Calculated properties

According to GLLB-SC, Ca2MgWO6 [P21/c] has a computed excess of the least direct gap over the band gap in GLLB-SC of 0.07 eV.
According to GLLB-SC, hexagonal WNb₂BaSe₆ [P6̄2m, #189] has a computed excess of the least direct gap over the band gap in GLLB-SC of 0.00 eV.
According to GLLB-SC, triclinic Zr₄O₂N₃F₃ [P1, #1] has a computed excess of the least direct gap over the band gap in GLLB-SC of 0.22 eV.